Calculated properties

Formula  Method  Remark  Calculated E$_g$ (insulator) [eV]
amorphous BaO on 4H-SiC  dielectric-dependent PBE0  a learned potential made the glass  3.70
amorphous Zr0.9Ta0.1O2.05 on GaN  dielectric-dependent PBE0  a learned potential made the glass  5.45
4H-SiC/amorphous Zr$_x$Si$_{1-x}$O$_2$ (x = 0.7) interface  dielectric-dependent PBE0  a learned potential made the glass  6.22
GaN/amorphous In$_2$O$_3$ interface  dielectric-dependent PBE0  a learned potential made the glass  2.35
4H-SiC/amorphous Sn$_x$Si$_{1-x}$O$_2$ (x = 0.8) interface  dielectric-dependent PBE0  a learned potential made the glass  4.06
GaN/amorphous Si$_{0.7}$Ba$_{0.3}$O$_{1.7}$ interface  dielectric-dependent PBE0  a learned potential made the glass  7.67
amorphous Ta0.8Ba0.2O2.2 on GaN  dielectric-dependent PBE0  a learned potential made the glass  5.70
4H-SiC/amorphous Mg$_{0.7}$Sc$_{0.3}$O$_{1.15}$ interface  dielectric-dependent PBE0  a learned potential made the glass  5.81
amorphous Al0.5Si0.5N1.17 on GaN  dielectric-dependent PBE0  a learned potential made the glass  4.26
GaN/amorphous La$_{0.8}$Si$_{0.2}$O$_{1.6}$ interface  dielectric-dependent PBE0  a learned potential made the glass  5.83
GaN/amorphous Zr$_x$Si$_{1-x}$O$_2$ (x = 0.6) interface  dielectric-dependent PBE0  a learned potential made the glass  6.73
GaN/amorphous Ge$_x$Zr$_{1-x}$O$_2$ (x = 0.9) interface  dielectric-dependent PBE0  a learned potential made the glass  6.53
amorphous AlTaO4 on 4H-SiC  dielectric-dependent PBE0  a learned potential made the glass  6.36
4H-SiC/amorphous AlNbO$_4$ interface  dielectric-dependent PBE0  a learned potential made the glass  5.87
amorphous Nb0.8Zr0.2O2.4 on 4H-SiC  dielectric-dependent PBE0  a learned potential made the glass  5.12
4H-SiC/amorphous Ta$_{0.7}$Sc$_{0.3}$O$_{2.2}$ interface  dielectric-dependent PBE0  a learned potential made the glass  5.83
amorphous Sc1O0.91N0.39 on 4H-SiC  dielectric-dependent PBE0  a learned potential made the glass  3.97
4H-SiC/amorphous Si$_x$Hf$_{1-x}$O$_2$ (x = 0.7) interface  dielectric-dependent PBE0  a learned potential made the glass  8.45
4H-SiC/amorphous Ho$_{0.7}$Si$_{0.3}$O$_{1.65}$ interface  dielectric-dependent PBE0  a learned potential made the glass; 4f levels left out  6.37
GaN/amorphous Al$_x$B$_{1-x}$N (x = 0.9) interface  dielectric-dependent PBE0  a learned potential made the glass  3.84
amorphous LaNbO4 on GaN  dielectric-dependent PBE0  a learned potential made the glass  5.36
GaN/amorphous SrO interface  dielectric-dependent PBE0  a learned potential made the glass  4.12
GaN/amorphous Lu$_2$O$_3$ interface  dielectric-dependent PBE0  a learned potential made the glass  5.49
GaN/amorphous Mg$_{0.7}$Sc$_{0.3}$O$_{1.15}$ interface  dielectric-dependent PBE0  a learned potential made the glass  5.81